Q: What does DFT-PBEsol give for CsKO8Cl2 (space group R-3m)?
A: The volume is 17.1 Å³/atom.